DFT results

Within PBEsol on HSE06 geometries, the Cl_O–Sc_Zr center in m-ZrO2 (charge +1, spin 1/2, on the O site with 3 Zr at a mean 2.09 Å, about C1 symmetry, nucleus: Zr with 7 O at 2.06 to 2.26 Å, 2.26 Å from the atom with the most spin) (remark: this charge is never the stable one; the isotropic part is numerically unsure by about 3 MHz; the isotropic part lacks core polarization) is found to have a ⁹¹Zr Fermi contact term A_iso of 6.27 MHz.

The reaction Ge-H* + Ti(OiPr)4 → Ge-Ti(OiPr)3* + iPrOH (ligand exchange on a hydrogen-ended surface) on germanium (100)-(2×1) surface, dimer dangling bonds each saturated by one H (slab model with a 1.28 nm² lateral cell) was studied in r2SCAN+rVV10 (remark: crowded by its periodic images; the saddle may be that of another motion), where its ZPE(TS) − ZPE(adsorbed state) equals 0.04 eV and its zero-point energy correction to the transition-state energy relative to the separated reactants equals 0.04 eV.

The reaction H2O(g) → OH* + H* (dissociative adsorption) at facing atoms of two dimer rows (bare Si and bare Si) on (2×1) Si(001) at zero adsorbate coverage (simulation box cross-sectional area: 2.36 nm2) was studied in HSE06-D3(BJ)//r2SCAN+rVV10 (remark: not checked against measurements), where its adsorption energy E_ads of the reactant (negative = exothermic) equals -0.89 eV.

The etch step *RuF3 + *F → RuF4(g) (the Ru is an adatom, and takes F from the terrace) on Ru(10-10) at a terrace loading of 1.1 F/nm² (periodic surface cell, 0.92 nm² in area) was studied in r2SCAN+rVV10 (remark: not checked against measurements; r2SCAN+rVV10's magnetism here may be an artefact; the initial surface has a lower form), where its reaction energy with the adsorbed products as the final state equals -0.21 eV and its reaction energy to the most stable adsorbed product state found equals -0.38 eV.

The etch reaction MnCl2(s) + PF3(g) → MnCl2(PF3)(g) of solid MnCl2 (R-3m) was studied in ωB97M-V//r2SCAN+rVV10 (remark: only r2SCAN+rVV10 has a lab check's verdict), where its energy change of the overall reaction per etched atom equals 2.21 eV.

Within r2SCAN+rVV10//rev-vdW-DF2, the reaction HCl* → Cl* + H* on Si-terminated MnP-type RhSi(011) (axes b < a < c) precovered with 8.8 Cl per nm² (slab area 1.58 × 10⁻¹⁴ cm² per cell) (remark: the same calculation in rev-vdW-DF2 missed its lab check on clean surfaces' barriers; the saddle has no imaginary mode on a rigid slab; any barrier to entering the layer is left out) is found to have an ETS relative to the gas-phase reactant of 0.19 eV.

Within r2SCAN+rVV10, the reaction H(g) → H(surface) on H-adsorbed cubic TaN(100) (θ = 2.6 H/nm², initially adsorbate-free surface) (periodic surface cell, 0.77 nm² in area) (remark: not checked against measurements; r2SCAN+rVV10's magnetism here may be an artefact; the starting surface has a lower form) is found to have a mean reaction energy between zero coverage and this coverage of -2.79 eV.

Within rev-vdW-DF2, atomic B on the Si-terminated ZrSi2(021) surface (axes c < a < b, 1.6 B atoms/nm², most stable site) is found to have a vibrational wavenumber of B in the frozen host (lowest of its three modes) of 373 cm-1, a frequency ν of the second stiffest of the three localized B modes with the host held fixed of 380 cm-1 and a ν_max(B) (highest of 3 modes, fixed host) of 810 cm-1.